{"formula": "GaOs₂ReGe₄", "sg": "Pnn2, No. 34", "case": "temperature: 300", "xc": "Boltzmann equation in PET-MAD, on a structure that the potential relaxed and DFT didn't", "Γ_4ph/Γ_total of heat-carrying modes (300 K, BTE, ML potential) [%]": 10.7, "Λ at κ_cum/κL = 0.5 (MLP-based phonon BTE, 300 K) [nm]": 12.6, "b-axis lattice thermal conductivity at room temperature (machine-learned interatomic potential, phonon BTE) [W/(m·K)]": 1.65, "MLIP-based BTE lattice thermal conductivity along c at room temperature [W/(m·K)]": 1.25}
{"formula": "VPt₂O₆", "sg": "C2/m, No. 12", "case": "temperature: 300, grain: 50", "xc": "Boltzmann equation in PET-OMat, on a structure that the potential relaxed and DFT didn't", "Γ_4ph/Γ_total of heat-carrying modes (300 K, BTE, ML potential) [%]": 2.7, "Λ at κ_cum/κL = 0.5 (MLP-based phonon BTE, 300 K) [nm]": 144.7, "MLIP lattice thermal conductivity in the a direction at room temperature from the phonon BTE [W/(m·K)]": 15.93, "b-axis lattice thermal conductivity at room temperature (machine-learned interatomic potential, phonon BTE) [W/(m·K)]": 21.80, "MLIP-based BTE lattice thermal conductivity along c at room temperature [W/(m·K)]": 11.78, "orientationally averaged lattice thermal conductivity κ_lat with grain-boundary scattering (d = 50 nm, T = 300 K, ML potential, BTE) [W/(m·K)]": 5.13}
{"formula": "BiInNi₂ZrHf", "sg": "F4̄3m, No. 216", "case": "temperature: 300", "xc": "Boltzmann equation in PET-MAD, on a structure that the potential relaxed and DFT didn't", "Γ_4ph/Γ_total of heat-carrying modes (300 K, BTE, ML potential) [%]": 3.3, "Λ at κ_cum/κL = 0.5 (MLP-based phonon BTE, 300 K) [nm]": 60.2, "MLIP lattice thermal conductivity in the a direction at room temperature from the phonon BTE [W/(m·K)]": 6.53, "b-axis lattice thermal conductivity at room temperature (machine-learned interatomic potential, phonon BTE) [W/(m·K)]": 6.53, "MLIP-based BTE lattice thermal conductivity along c at room temperature [W/(m·K)]": 6.53}
{"formula": "Fe7Os2Al6Si9", "sg": "P-1", "case": "temperature: 300", "xc": "Boltzmann equation in PET-MAD, on a structure that the potential relaxed and DFT didn't", "Γ_4ph/Γ_total of heat-carrying modes (300 K, BTE, ML potential) [%]": 3.0, "Λ at κ_cum/κL = 0.5 (MLP-based phonon BTE, 300 K) [nm]": 48.1, "MLIP lattice thermal conductivity in the a direction at room temperature from the phonon BTE [W/(m·K)]": 7.00, "b-axis lattice thermal conductivity at room temperature (machine-learned interatomic potential, phonon BTE) [W/(m·K)]": 6.43, "MLIP-based BTE lattice thermal conductivity along c at room temperature [W/(m·K)]": 6.36}